DFT results

Within r²SCAN, Se_P substitutional defect at a 90° Shockley partial with P core in InP in No. 216 (Burgers vector 1/6⟨112⟩, line along ⟨110⟩, glide plane (111), core structure: glide set, with the double-period reconstruction, one defect per 16.7 Å of line) (remark: not checked against measurements; includes the potential of a charged line, which depends on the cell) is found to have a +1/-1 charge-state transition energy at the dislocation core, referenced to the bulk valence band edge of 0.56 eV.

Within r²SCAN, interstitial Ca at the 30° Shockley partial in Si in Fd-3m (Burgers vector 1/6⟨112⟩, line along ⟨110⟩, glide plane (111), core structure: glide set, with its core atoms paired along the line, one defect per 15.4 Å of line) (remark: not checked against measurements) is found to have a Fermi level above the bulk VBM at which the defect in the bulk changes between charge states +2 and +1 of 0.57 eV.

Within r²SCAN, Cr_Si substitutional defect in the Si core of a pure-edge Lomer dislocation in SiC in No. 216 (Burgers vector 1/2⟨110⟩, line along ⟨110⟩, glide plane (001), core structure: 5/7 ring, one defect per 12.3 Å of line) (remark: not checked against measurements; the crystal between the cell's cores is strongly sheared) is found to have a 0/-1 charge-state transition energy at the dislocation core, referenced to the bulk valence band edge of 1.40 eV and a Fermi level above the bulk VBM at which the defect in the bulk changes between charge states +1 and 0 of 0.07 eV.

Interstitial Cu at the Sb core of the 30° Shockley partial in AlSb in F-43m (Burgers vector 1/6⟨112⟩, line along ⟨110⟩, glide plane (111), core structure: glide set, with its core atoms paired along the line, one defect per 17.5 Å of line) was studied in r²SCAN (remark: not checked against measurements), where its Fermi level above the bulk VBM at which the defect in the bulk changes between charge states +1 and -1 equals 1.04 eV.